Computed values

crystal	symmetry	system	theory	remark	result
ordered Sn0.125Ge0.125Si0.75	Pmm2, no. 25	at 1 gigapascals	GFN1-xTB (tight binding)	without LO-TO splitting	highest optical phonon frequency at Γ 472 cm⁻¹
hafnium diarsenide	P4/nmm, no. 129	-	DFT-PBEsol	-	E_form -0.79 eV/atom
Tl2MgSe4	P-42m, no. 111	using the MgIn2Se4 cell parameters	DFT-HSE06	-	computed band gap E_g 1.09 eV
ordered Pb2CdSe0.5S1.5Te	Cm, no. 8	-	MACE-MPA-0 (machine-learned potential)	-	E_form -0.47 eV/atom
ordered Sn0.5Ge0.25Si0.25	C2, no. 5	uniaxially strained by +2.4% along [100]	PET-OMat-S (machine-learned potential)	-	mean atomic volume 28.9 Å3/atom
Ga3CuP2Se2	P-4m2, no. 115	using the CuAl3P2Se2 cell parameters	HSEsol	-	computed band gap E_g 1.51 eV
BaLaCoS4	I4mm	-	DFT-r2SCAN	-	lowest ω_opt(Γ) (< 0 if imaginary) 56.04 cm⁻¹
InMg3Ni2Rh2	Fmmm, no. 69	under biaxial strain of -3% in the (100) plane	PET-MAD-S 1.6 (machine-learned potential)	-	lowest ω_opt(Γ) (< 0 if imaginary) 41.36 cm⁻¹